Calculated properties

crystal  theory  remark  result
Pnma BaCl2(001) on P63mc BeO(10-10)  r²SCAN+rVV10 with HSE06 band edges  -  VBM of the film relative to the substrate 0.50 eV; CBM of the film relative to the substrate -2.84 eV
a-ZrO2 covered by largely disordered ReTl, with 7 O/nm² at the interface  r2SCAN  a learned potential made the glass; this method failed its lab check  eWF 4.718 eV